According to a second structure type, PdAl2 in Fm-3m (type: rutile) has a change of volume to the rutile form of 13.0 % and a calculated change of the functional's gap to the rutile form of 0.00 eV.